First-principles data

We ran HSE06 ΔSCF on r²SCAN+rVV10 geometries on an N atom (bonded to 2 C and Al; accepting an H bond from N; one of 3 alike) of intact adsorbed Al(NMe2)3 on NH2/NH-terminated β-Si3N4(0001) with 6.0 NH2 nm⁻² and 6.0 NH nm⁻² (adsorption density 0.67 nm⁻²) (remark: not checked against measurements) and found that its core-level N 1s binding-energy shift (relative to N bonded to 2 C and Al in gaseous Al(NMe2)3) is -2.23 eV.

When an N atom (bonded to 2 C and Zr) of intact adsorbed Zr(NMe2)4 on Ru(0001) (clean surface) (adsorption density 0.99 nm⁻²) is calculated with PBEsol ΔSCF on r²SCAN+rVV10 geometries (remark: not checked against measurements; the hole is probably overscreened in this small cell; a charge-transfer final state, so the main line may lie higher), the core-level N 1s binding-energy shift (relative to N bonded to 2 C and Zr in gaseous Zr(NMe2)4, after adding the adsorbate-free surface's work function) is 0.17 eV.

We ran HSE06 ΔSCF on r²SCAN+rVV10 geometries on an N atom (in C7H13N2Zr; bonded to 2 C and Zr) of the adsorbed product of the step O-Zr(C5H5)(NMe2)2* + NH3 → O-Zr(C5H5)(NH2)(NMe2)* + HNMe2 (earlier: ZrCp(NMe2)3 binds at O-H and loses NMe2 as HNMe2) on α-cristobalite SiO2(101) with 4.9 single silanols per nm² (coverage 0.61 per nm²) (remark: not checked against measurements; the product may have lower forms) and found that its core-level N 1s binding-energy shift (relative to N bonded to 2 C and Zr in gaseous ZrCp(NMe2)3) is 0.54 eV.

We ran HSE06 ΔSCF on r²SCAN geometries on an interstitial copper atom (Cu_{i}) in hexagonal GaN (charge +1, atom: N with 4 Ga at 1.94 to 2.05 Å and 1 Cu at 2.00 Å, 2.0 Å from the defect) (remark: such values missed their lab check) and found that its core-level N 1s binding-energy shift (relative to the perfect crystal) is 0.59 eV.

When an N atom (bonded to H and 2 C; donating an H bond to O) of intact adsorbed imidazole on amorphous HfO2 with 6.7 OH groups/nm² (adsorption density 0.84 nm⁻²) is calculated with r²SCAN ΔSCF on r²SCAN+rVV10 geometries (remark: not checked against measurements; one small patch, and a learned potential made the glass), the core-level N 1s binding-energy shift (relative to N bonded to H and 2 C in gaseous imidazole) is -0.88 eV, the initial-state part of the N 1s shift (relative to N bonded to H and 2 C in gaseous imidazole) is 0.49 eV and the final-state (screening) part of the N 1s shift (relative to N bonded to H and 2 C in gaseous imidazole) is -1.37 eV.

When an N atom (in C2H6N; bonded to 2 C, and to 2 Mo of the surface) of the adsorbed product of the step Hf(NMe2)4 → Hf(NMe2)3* + NMe2* on bare Mo(110) (coverage 0.89 per nm²) is calculated with PBEsol ΔSCF on r²SCAN+rVV10 geometries (remark: not checked against measurements; the product may have lower forms), the core-level N 1s binding-energy shift (relative to N bonded to 2 C and Hf in gaseous Hf(NMe2)4, after adding the adsorbate-free surface's work function) is 0.29 eV.

We ran r²SCAN ΔSCF on r²SCAN+rVV10 geometries on an N atom (bonded to 2 H and N, and to Si of the surface) of intact adsorbed N2H4 on clean (100) surface of silicon with p(2×2) ordering of buckled dimers (adsorption density 0.85 nm⁻²) (remark: not checked against measurements; at best metastable, as a reacted form is lower) and found that its core-level N 1s binding-energy shift (relative to N bonded to 2 H and N in gaseous N2H4) is 1.16 eV, its initial-state part of the N 1s shift (relative to N bonded to 2 H and N in gaseous N2H4) is 4.05 eV and its final-state (screening) part of the N 1s shift (relative to N bonded to 2 H and N in gaseous N2H4) is -2.89 eV.

When an N atom (bonded to 2 Si at 1.62 to 1.65 Å with an angle of 140°; 3.2 Å from the defect's centre; 2.5 Å into the amorphous Si3N4 from the interface) at a Si dangling bond (backed by two N and one O) (charge -1; 0.2 Å into the amorphous Si3N4 from the interface) in a stack of SiO2-on-Si3N4 structure is calculated with PBEsol ΔSCF on HSE06 geometries (remark: atoms' shifts narrowly missed their lab check; one small model of the interface), the core-level N 1s binding-energy shift (relative to the mean line inside the amorphous Si3N4 without the defect) is -2.20 eV, the initial-state part of the N 1s shift (relative to the mean line inside the amorphous Si3N4 without the defect) is -2.13 eV and the final-state (screening) part of the N 1s shift (relative to the mean line inside the amorphous Si3N4 without the defect) is -0.07 eV.